MnTaWO6 (P42nm), at 600 K / r2SCAN+U / lattice thermal conductivity along the a axis within a single 100 nm grain: 3.0 W/mK / b-axis lattice thermal conductivity of a single 100 nm grain: 3.0 W/mK / κL along c in a single 100 nm grain: 2.4 W/mK